Within PBE+D3, trigonal ordered Ga$_{0.5}$Al$_{0.5}$N [P3m1] (biaxial ε$_{∥}$ = -1%, (0001) plane) is found to have an energy difference ΔE with respect to the unstrained lattice of 3.170 meV/atom and a half-trace of the in-plane stress tensor (compression negative) of -4.554 GPa.
Within PET-MAD-S 1.6 (machine-learned potential), orthorhombic ordered Ga$_{0.8}$Al$_{0.2}$As$_{0.8}$Sb$_{0.2}$ [Imm2] (uniaxially strained by -3.6% along [001]) is found to have an energy difference ΔE with respect to the unstrained lattice of 6.727 meV/atom and a uniaxial stress (tension positive) of -2.412 GPa.
rhombohedral ordered Cd$_{0.625}$Hg$_{0.375}$S$_{0.875}$Se$_{0.125}$ [R3m] (uniaxial strain ∥ [0001]: +4.5%, transverse dimensions constant) was studied in DFT (LDA), where its energy difference ΔE with respect to the unstrained lattice equals 15.30 meV/atom and its uniaxial stress (tension positive) equals 4.347 GPa.
WC-type MoP (biaxial ε$_{∥}$ = -1.6%, (0001) plane) was studied in PET-MAD-S 1.6 (machine-learned potential), where its energy difference ΔE with respect to the unstrained lattice equals 8.134 meV/atom and its half-trace of the in-plane stress tensor (compression negative) equals -5.653 GPa.
In2GaAlN4 [I-4] (+3% shear strain between [100] and [001]) was studied in DFT (PBEsol), where its energy difference ΔE with respect to the unstrained lattice equals 4.289 meV/atom and its τ$_{shear}$ equals 3.519 GPa.
thortveitite-type Mg$_{2}$As$_{2}$O$_{7}$ [C2/m] (biaxial ε$_{∥}$ = -1.5%, (010) plane) was studied in DFT (PBEsol), where its energy difference ΔE with respect to the unstrained lattice equals 2.425 meV/atom and its half-trace of the in-plane stress tensor (compression negative) equals -2.104 GPa.
Within DFT (PBEsol), InGaN2 [P3m1] (-1.5% uniaxial strain along [11-20], other dimensions held) is found to have an energy difference ΔE with respect to the unstrained lattice of 2.516 meV/atom and a uniaxial stress (tension positive) of -3.864 GPa.
tetragonal CaAgCoAs$_{2}$ [I$\bar{4}$m2] (biaxial ε$_{∥}$ = -1.5%, (110) plane) was studied in PET-OMat-S (machine-learned potential) (remark: not the ground state), where its energy difference ΔE with respect to the unstrained lattice equals 2.198 meV/atom and its half-trace of the in-plane stress tensor (compression negative) equals -1.207 GPa.
orthorhombic ordered Sn$_{0.5}$Si$_{0.5}$O$_{2}$ [Cmmm] (biaxial ε$_{∥}$ = -4.5%, (100) plane) was studied in DFT (PBEsol), where its energy difference ΔE with respect to the unstrained lattice equals 77.05 meV/atom and its half-trace of the in-plane stress tensor (compression negative) equals -29.76 GPa.
monoclinic Cr$_{2}$AlAs [P2$_{1}$] (biaxial ε$_{∥}$ = -1.5%, (100) plane) was studied in PET-OMat-S (machine-learned potential), where its energy difference ΔE with respect to the unstrained lattice equals 3.943 meV/atom and its half-trace of the in-plane stress tensor (compression negative) equals -3.188 GPa.
Within PET-OMat-S+D3(BJ) (machine-learned potential), cubic ZnTe [F$\bar{4}$3m] (biaxial ε$_{∥}$ = +1%, (111) plane) is found to have an energy difference ΔE with respect to the unstrained lattice of 1.520 meV/atom and a half-trace of the in-plane stress tensor (compression negative) of 0.875 GPa.
Within DFT (PBEsol), SrPbTi2O6 [I-42m] (+1.5% biaxial strain in the (001) plane) is found to have an energy difference ΔE with respect to the unstrained lattice of 4.892 meV/atom and a half-trace of the in-plane stress tensor (compression negative) of 4.594 GPa.
Within DFT (PBE), monoclinic HfO$_{2}$ [P2$_{1}$/c] (uniaxial strain ∥ [100]: +3%, transverse dimensions constant) is found to have an energy difference ΔE with respect to the unstrained lattice of 10.66 meV/atom and a uniaxial stress (tension positive) of 9.835 GPa.
tetragonal BAlP$_{2}$ [P$\bar{4}$m2] (+1.5% [110]/[001] shear strain) was studied in DFT (PBEsol), where its energy difference ΔE with respect to the unstrained lattice equals 0.947 meV/atom and its τ$_{shear}$ equals 1.304 GPa.
Within DFT (PBEsol), hexagonal Mg$_{2}$PBr [P$\bar{6}$m2] (+3% [1$\bar{1}$00]/[11$\bar{2}$0] shear strain) is found to have an energy difference ΔE with respect to the unstrained lattice of 0.270 meV/atom and a τ$_{shear}$ of 0.124 GPa.
Within MEAM (force field), hexagonal PdCo$_{5}$ [P$\bar{6}$m2] (biaxial ε$_{∥}$ = +1.2%, (11$\bar{2}$0) plane) is found to have an energy difference ΔE with respect to the unstrained lattice of 3.791 meV/atom and a half-trace of the in-plane stress tensor (compression negative) of 4.233 GPa.
Within DFT (PBE), cubic Fe$_{3}$RhN [Pm$\bar{3}$m] (biaxial ε$_{∥}$ = -0.8%, (111) plane) (remark: doubtful) is found to have an energy difference ΔE with respect to the unstrained lattice of 1.260 meV/atom and a half-trace of the in-plane stress tensor (compression negative) of -2.256 GPa.
Within MACE-MPA-0+D3(BJ) (machine-learned potential), monoclinic ordered Zr$_{0.25}$Ti$_{0.75}$O$_{2}$ [Cm] (-3% biaxial strain parallel to (100), zero out-of-plane strain) is found to have an energy difference ΔE with respect to the unstrained lattice of 27.93 meV/atom and a half-trace of the in-plane stress tensor (compression negative) of -11.87 GPa.
Within PET-MAD-S 1.6 (machine-learned potential), orthorhombic ordered PbZr$_{0.5}$Ti$_{0.5}$O$_{3}$ [Pmm2] (+2.4% biaxial strain parallel to (010), zero out-of-plane strain) is found to have an energy difference ΔE with respect to the unstrained lattice of 11.28 meV/atom and a half-trace of the in-plane stress tensor (compression negative) of 5.014 GPa.
CsCl-type MgPd (uniaxially strained by +3% along [001]) was studied in EAM (force field), where its energy difference ΔE with respect to the unstrained lattice equals -0.811 meV/atom and its uniaxial stress (tension positive) equals -0.519 GPa.
Within PET-OMAD-S (machine-learned potential), tetragonal ordered Ti$_{3}$In$_{0.5}$Al$_{0.5}$C [P4/mmm] (+6.75% [001]/[100] shear strain) is found to have an energy difference ΔE with respect to the unstrained lattice of 15.14 meV/atom and a τ$_{shear}$ of 5.101 GPa.
trigonal Si$_{7}$C [P3m1] (uniaxially strained by -1.6% along [11$\bar{2}$0]) was studied in Tersoff (force field), where its energy difference ΔE with respect to the unstrained lattice equals 1.730 meV/atom and its uniaxial stress (tension positive) equals -1.968 GPa.
Zn6S3SeTe2 [P3m1] (-1.6% biaxial strain in the (0001) plane) was studied in Stillinger-Weber (force field), where its energy difference ΔE with respect to the unstrained lattice equals 7.851 meV/atom and its half-trace of the in-plane stress tensor (compression negative) equals -3.427 GPa.
Within PET-OMat-S (machine-learned potential), hcp Ag (biaxial ε$_{∥}$ = +1.2%, (10$\bar{1}$0) plane) is found to have an energy difference ΔE with respect to the unstrained lattice of 1.613 meV/atom and a half-trace of the in-plane stress tensor (compression negative) of 1.228 GPa.